First-principles data

## Si4O5N2 on Si(001), O atom (bonded to 2 Si at 1.68 Å with an angle of 145°; 3.7 Å from the defect's centre; 2.7 Å into the amorphous Si4O5N2 from the other interface) at interstitial H (charge +1; 4.9 Å into the amorphous Si4O5N2 from the interface) in a stack
HSE06 ΔSCF results
remark: atoms' shifts narrowly missed their lab check; one small model of the interface
O 1s CLS vs. mean BE inside defect-free a-Si<sub>4</sub>O<sub>5</sub>N<sub>2</sub>: 0.65 eV

## substitutional Cl on the O site in amorphous In-Ga-O (In:Ga = 1:2)
HISS results
remark: a learned potential made the glass; not checked against measurements; a lower hop is often missed; one hop doesn't show how mobile it is
σ over sites of the minimum single-hop migration barrier, Cl at q = +1: 0.97 eV

## initial complex of TaI<sub>5</sub> with SiH(CH<sub>3</sub>)<sub>3</sub> on the gas-phase ligand-exchange pathway to TaHI<sub>4</sub> + SiI(CH<sub>3</sub>)<sub>3</sub>, singlet spin state
r2SCAN-D4//ωB97X-D3(BJ) results
remark: not checked against measurements
ΔH_298 with respect to the isolated reactants: -43.4 kJ/mol

## Ge substituting for Al at the Σ3 (111)[1-10] symmetric tilt grain boundary in CsCl-type RuAl, one solute atom per 0.62 nm²
r2SCAN results
remark: not checked against measurements; the fracture surfaces are metastable
change in Griffith work of interfacial separation per solute atom (Rice-Wang, negative if embrittling), solute kept at the site where cleavage finds it: -0.58 eV
work of separation with solute minus that without, per area (solute not moved to another surface site after cleavage): -0.15 J/m2
as-cleaved fracture-surface segregation energy relative to substitutional solute in bulk RuAl (negative = attractive): -0.59 eV

## layered hexagonal (held flat) AlN with Sr on 4.17% of the cation sites and Si on 4.17% of the cation sites, stress-free, one quasi-random Al44Sr2Si2N48 cell
r2SCAN+rVV10 results
effective coordination of Al atoms: 4.5
mean bond length of aluminum atoms: 1.949 Å
effective coordination of Sr atoms: 5.0
mean bond length of strontium atoms: 2.282 Å
effective coordination of Si atoms: 4.6
mean bond length of silicon atoms: 1.863 Å

## C (space group Fd-3m), interstitial C at the 30° Shockley partial, Burgers vector 1/6⟨112⟩, line along ⟨110⟩, glide plane (111), core structure: glide set, with its core atoms paired along the line, one defect per 10.1 Å of line
r2SCAN results
distance of the lowest-energy site from the dislocation core centre, charge state 0: 1.5 Å
Voronoi excess volume, before segregation, of its most favourable core site at charge 0: 6.1 %

## slab of Pca2_1 Hf<sub>0.5</sub>Zr<sub>0.5</sub>O<sub>2</sub>(111) in contact on both sides with the (111) surface of short-circuited iridium electrodes, 6 cation planes thick, ordered alloy, fcc Ir strained to fit the film, abrupt single-domain model, polarization counted from cubic fluorite, with 1/2 O removed and 1/2 N added for each outermost cation at its top interface, polarized toward the top interface, at the interface that the polarization points away from
r2SCAN+rVV10 results
remark: not checked against measurements
interfacial separation (outermost film cations to first electrode plane): 2.95 Å
corrugation of the electrode plane nearest the film: 0.14 Å
net Bader charge on the half of the electrode adjacent to the interface: 0.58 e/nm²
mean O Bader charge (outermost O sites of the film): -1.22 e
maximum height of the film's O atoms above its outermost cation plane: 1.00 Å

## hydroxylated monoclinic HfO<sub>2</sub>(-111) slab carrying 2.3 terminal OH groups, 2.3 bridging OH groups and 2.3 H<sub>2</sub>O molecules per square nanometer of surface, surface O atom (bonded to H and Hf, and to Ga of the adsorbate; accepting an H bond from O; 0.3 Å below the adsorbate-free surface's top heavy atom) beside the adsorbed product of the step O-H* + GaMe3 → O-GaMe2* + CH4, adsorption density 0.76 nm⁻²
PBEsol ΔSCF on r2SCAN+rVV10 geometries results
remark: its lab check passed, but had no case like this; the product may have lower forms
O 1s BE (vs. E<sub>vac</sub> of the adsorbate-free surface, one-point calibration to experiment): 536.62 eV
O 1s binding energy shift relative to the substrate peak: 1.74 eV